{"compound": "non-crystalline Ta2O5 with 4.7 surface OH groups per square nanometer", "system": "H2O adsorbed on a full inhibitor layer of butylphosphonic acid (bound by BuPO3H2 + OH* → PC4H10O3* + H2O; 4.7 per nm²), 1.27 nm² periodic slab, gas held at 10 Pa", "method": "transition-state theory on optB88-vdW//r2SCAN+rVV10", "remark": "r2SCAN+rVV10 missed its lab check on layers' densities and losses; one patch of a glass that a learned potential made; the reference surface relaxed to a lower form; the slab has a lower form", "log10 θ_mol,eq (fractional, non-reactive) at 250 °C": -5.9}
{"compound": "process that consumes RuCl4(g) and 2 H2(g) and evolves 4 HCl(g) per atom of solid ruthenium deposited", "method": "optB88-vdW//rev-vdW-DF2", "remark": "this method missed its lab check, putting depositions too far uphill", "ΔE_elec of reaction [eV]": -1.63, "Gibbs free energy of reaction at 200 °C and 1 bar partial pressure of each gas [eV]": -2.25, "Gibbs free energy of reaction at 300 °C and 1 bar partial pressure of each gas [eV]": -2.38, "Gibbs free energy of reaction at 400 °C and 1 bar partial pressure of each gas [eV]": -2.51}
{"compound": "hydroxylated β-Ga2O3(010) surface (initially 5.8 terminal OH nm⁻² and 5.8 bridging OH nm⁻²) at an adsorbed HCl coverage of 0.7 nm⁻²", "system": "1.37 nm² slab cell", "method": "r2SCAN+rVV10", "vacuum level shift relative to the unmodified surface, referenced to the electrostatic potential deep in the slab [eV]": 0.28}
{"compound": "low quartz (silica)", "system": "F_i-H_i complex, charge -1, spin 1/2, about C1 symmetry, nucleus: O with 2 Si at 1.60 to 1.62 Å, 2.57 Å from the atom with the most spin, the lower in isotropic coupling's size of 2 such", "method": "HSE06 hybrid DFT", "remark": "this charge is never the stable one", "p-orbital spin population in the atom's PAW sphere [electrons]": 0.009}
{"compound": "reactant complex (RC) for the ligand-exchange reaction InF3 + SiH3N(CH3)2 → In(N(CH3)2)F2 + SiH3F in the gas phase", "system": "multiplicity: singlet", "method": "r2SCAN-D4//ωB97X-D3(BJ)", "remark": "not checked against measurements", "ΔH(298 K) relative to separated reactants [kJ mol⁻¹]": -138.3}
{"compound": "gas-phase reaction Ti(CH3CH(CH3)O)4 → Ti(CH3CH(CH2)O)(CH3CH(CH3)O)2 + CH3CH(CH3)OH", "method": "ωB97M-V//PBE0-D3(BJ)", "remark": "not checked against measurements", "Δ_rH(298 K) [kJ mol⁻¹]": 217.6}
{"compound": "amorphous SiC:H dielectric whose H atomic fraction is 42% (represented by Si40C44H60)", "system": "one NH3 molecule, at the bottleneck of one simulation cell, centered 1.63 Å from the nearest atom of the unperturbed glass, shortest guest–host contact H···H 1.65 Å", "method": "r2SCAN on r2SCAN+rVV10 geometries", "remark": "not checked against measurements; the glass is a bond-switching model; a lower path may be missing", "energy barrier for permeation from the gas phase to the highest saddle point on the most favourable path through the glass [eV]": 1.05, "bottleneck energy of the easiest diffusion path through the glass, relative to the most stable site [eV]": 1.18}
{"compound": "gaseous zinc dichloride (ZnCl2)", "system": "Zn atom (bonded to 2 Cl), isolated gas-phase molecule", "method": "r2SCAN ΔSCF on r2SCAN+rVV10 geometries", "remark": "its lab check passed, but lacked some of these elements", "core-level Zn 2p3/2 binding-energy shift (relative to Zn bonded to 2 C in gaseous ZnMe2) [eV]": 2.05, "initial-state part of the Zn 2p3/2 shift (relative to Zn bonded to 2 C in gaseous ZnMe2) [eV]": 1.72, "final-state (screening) part of the Zn 2p3/2 shift (relative to Zn bonded to 2 C in gaseous ZnMe2) [eV]": 0.33}
{"compound": "pair of neutral Se and Pd atoms in vacuum", "system": "collision treated classically, repulsive wall only, lowest state found, as a function of relative translational energy", "method": "scalar-relativistic LDA", "remark": "not checked against measurements", "MTCS at 100 eV [Å²]": 4.39, "MTCS at 300 eV [Å²]": 2.90, "MTCS at 1000 eV [Å²]": 1.60, "MTCS at 3000 eV [Å²]": 0.844}
{"compound": "LiRuGa2", "space_group": "Fm-3m", "system": "r2SCAN structure", "method": "r2SCAN meta-GGA", "⟨v_F⟩ [×10⁵ m/s]": 8.07}
{"compound": "PtCu3", "space_group": "Pm-3m", "system": "structure optimized with r2SCAN", "method": "r2SCAN meta-GGA", "⟨v_F⟩ [×10⁵ m/s]": 8.30}
{"compound": "β-Si3N4(0001) with 6.0 NH2/nm² and 6.0 NH/nm²", "system": "band of the torsion of CH3 bonded to N (the lower in wavenumber of 2 such; one mode per cell) at the reacting site after the step N-H* + HfCp(NMe2)3 → N-Hf(C5H5)(NMe2)2* + HNMe2, 1.5 nm² per periodic cell", "method": "rev-vdW-DF2", "remark": "not checked against measurements; the product may have lower forms; less sure, as it couples to atoms that were held", "per-cell infrared absorption intensity for light polarized normal to the surface [km/mol]": 0.1}
{"compound": "reaction Ir(EtCp)(cod)* → Ir(cyclo[C(CHCH3)CHCHCHCH])(cod)* + H* on Al/Ir-terminated IrAl(110)", "system": "cod: 1,5-cyclooctadiene", "method": "optB88-vdW//rev-vdW-DF2", "remark": "the same calculation in rev-vdW-DF2 missed its lab check", "intrinsic activation energy of the surface step, from the adsorbed reactant [eV]": 0.92, "E_TS relative to the gas-phase reactant [eV]": -0.22}
{"compound": "gaseous YI2(OH)", "system": "name: hydroxodiiodoyttrium", "method": "CCSD(T)//ωB97X-D3(BJ)", "remark": "not checked against measurements; probably a little low, as the bonds to iodine come out too short", "vertical first electron affinity [eV]": 1.12, "VDE (anion) [eV]": 1.42}
{"compound": "niobium trialuminide", "space_group": "I4/mmm", "system": "Ni_Al center, Al site, Wyckoff position 4d, Al3Ti-type (D0_22)", "method": "r2SCAN + defect scattering theory", "remark": "not checked against measurements; only the initial slope, as a whole at.% may add far less", "direction-averaged residual resistivity per atomic percent in the dilute limit [μΩ cm per at.%]": 137, "dilute-limit defect resistivity per at.% for current along a [μΩ cm per at.%]": 81.9, "residual resistivity increase per at.% of defects along [001], dilute limit [μΩ cm per at.%]": 248}
{"compound": "Si(100)-2×1:Cl, with a single Cl on every dimer atom", "system": "reaction HfCl4 → HfCl4 (which only trades Cl with the surface, and is left with no bond to it), in-plane cell area 1.18 nm²", "method": "HSE06-D3(BJ)//r2SCAN+rVV10", "remark": "not checked against measurements; a product has no bond to the surface, and might desorb", "adsorbed-product state energy with respect to the isolated reactants [eV]": -0.42}
{"compound": "adsorbate-free Cu (111) facet", "system": "surface Cu atom (bonded to 9 Cu, and to Si of the adsorbate; 0.1 Å above the adsorbate-free surface's top heavy atom) beside reacted Si2Cl6 (split into Cl5Si2 (on Cu) and Cl (on Cu)), at a coverage of 1.14/nm²", "method": "PBEsol ΔSCF on r2SCAN+rVV10 geometries", "remark": "its lab check passed, but had no case like this; other products may be lower", "Cu 2p3/2 BE (vs. E_F, one-point calibration to experiment) [eV]": 932.64, "Cu 2p3/2 binding energy shift relative to the substrate peak [eV]": -0.17}
{"compound": "CHF3 adsorbed on bare amorphous InGaZnO4", "system": "coverage 0.86 per nm², intact", "method": "HSE06-D3//r2SCAN+rVV10", "remark": "not checked against measurements; one small patch, and a learned potential made the glass", "adsorption energy (negative if bound) [eV]": -0.62}
{"compound": "gaseous RuO2F⁻", "system": "singlet, anion of: fluorodioxoruthenium", "method": "ωB97X-D3(BJ)", "Ru partial atomic charge (Hirshfeld) [e]": 0.35, "Hirshfeld charge on each O atom [e]": -0.47, "F partial atomic charge (Hirshfeld) [e]": -0.42}
{"compound": "splitting of cyclo[CH(O)CHCH2CH2CHCH] into cyclohexa-1,3-diene and atomic oxygen on iridium (111) (all species adsorbed)", "system": "chd: 1,3-cyclohexadiene", "method": "harmonic transition-state theory on RPBE//rev-vdW-DF2", "log10 of the forward rate constant in s⁻¹ at 200 °C": 2.1, "log10 of the forward rate constant in s⁻¹ at 300 °C": 4.1, "log10 of the forward rate constant in s⁻¹ at 400 °C": 5.5, "log10 of the site-normalized backward rate constant in s⁻¹ at unit coverages, 300 °C": -1.0}
{"compound": "gaseous Ru(MeCp)(dmpd)⁻", "system": "doublet, rearranged, anion of: (2,4-dimethylpentadienyl)(methylcyclopentadienyl)ruthenium", "method": "ωB97X-D3(BJ)", "remark": "the ion is at best metastable", "smallest Ru–C separation [Å]": 2.048}
{"compound": "amorphous Si2N2O (1.7 NH2/nm², 3.4 OH/nm², 3.4 NH/nm²)", "system": "reaction O-H* + MoF6 → O-MoF5* + HF, in-plane cell area 1.18 nm²", "method": "HSE06-D3(BJ)//r2SCAN+rVV10", "remark": "r2SCAN+rVV10 missed its lab check on barriers; its edge-sharing tetrahedra may be unusually reactive; one patch of a glass that a learned potential made; the slab has a lower form", "transition-state energy relative to the separated reactants [eV]": -0.35}
{"compound": "amorphous indium gallium zinc oxide with an atomic ratio of In:Ga:Zn = 5:1:3", "system": "O atom (of a hydroxyl; neighbours Zn at 2.25 Å (which has 5 O), In at 2.33 Å (6 O), In at 2.48 Å (5 O); H at 0.969 Å; 0.97 Å from the defect) at interstitial H (charge +1; as a hydroxyl; nearest metals Zn at 2.6 Å, In at 2.8 Å, Zn at 2.8 Å, In at 2.9 Å and Ga at 3.0 Å), 1 eV line broadening, absolute energy scale set by the measured peak of ZnO", "method": "r2SCAN with a full core hole", "remark": "such values missed their lab check; a learned potential made the glass; includes a lasting rearrangement of the glass", "E_onset (O K-edge, σ = 0.25 Mb) [eV]": 532.78, "center of mass of the O K-edge XAS spectrum between 528 and 548 eV [eV]": 538.97, "X-ray absorption peak energy E_p (O K edge, 1st of 3 peaks) [eV]": 534.7, "energy of the 2nd of 3 peaks in the O K-edge XANES [eV]": 538.1, "O K-edge XANES peak position (peak 3 of 3) [eV]": 544.1}
{"compound": "electron-induced loss of a singly charged chlorine cation from gas-phase SOCl leaving neutral SO and 2 free electrons", "method": "ωB97M-V//ωB97X-D3(BJ)", "remark": "not checked against measurements", "E_th (thermochemical, 0 K) [eV]": 15.36}